| Crystal | Space group | Method | Vickers hardness HV from an empirical formula [GPa] | Polycrystalline P-wave velocity [km s⁻¹] | Polycrystalline shear wave velocity [km s⁻¹] | Debye temperature derived from elastic moduli [K] |
|---|---|---|---|---|---|---|
| monoclinic InAl2GaAs2Sb2 | Cm, No. 8 | PBEsol | 4.488 | 4.466 | 2.477 | 273.6 |